Task: estimate the DFT (r2SCAN) result for interstitial K in InAl7N8 (Cm) (an ordered alloy).
Answer: QTAIM charge of the K atom with the defect in the +1 charge state 0.57 e

Q: What does DFT (r2SCAN) give for K on Sn's site in Zn2SnO4 (P4122) (remark: this charge state isn't settled)?
A: The QTAIM charge of the K atom with the defect in the +2 charge state is 0.84 e, the QTAIM charge of the K atom with the defect in the +1 charge state is 0.83 e, the QTAIM charge of the K atom with the defect in the 0 charge state is 0.82 e and the QTAIM charge of the K atom with the defect in the -3 charge state is 0.77 e.